Simulation summary

With MACE-MPA-0 (machine-learned potential), we obtain for hafnium incorporated on the zirconium sublattice (HfZr) in ZrSiC2 (R3m) (sublattice concentration 1/7) a substitutional energy of -0.27 eV.
Calculations on bismuth incorporated on the selenium sublattice (BiSe) in Pb3SnSeTe3 (P4/mmm) (sublattice concentration 1/4) with PBEsol yield a substitutional energy of 1.50 eV.
Calculations on Sb substituting for Ta in TaWS3Te (P3m1) (1 in 4) with r2SCAN (remark: doubtful: it includes the strain energy of another functional's geometry) yield a substitutional energy of 4.51 eV.
Calculations on nickel incorporated on the platinum sublattice (NiPt) in PtZn2 (Fm-3m) (sublattice concentration 1/8) with SevenNet-0 (machine-learned potential) yield a substitutional energy of 0.80 eV.